FeAgSn4 in I4/mcm; r2SCAN; ΔEf 0.18 eV per atom
Ta6CN in P-31c; r2SCAN; ΔEf -0.55 eV per atom